Computed values

* Ba₂Ag₃GaAl₄ (C222), La dopant on a Ba site, substitution level 1/6: HSE DOS near EF (about ±0.4 eV) 0.449 states/eV per atom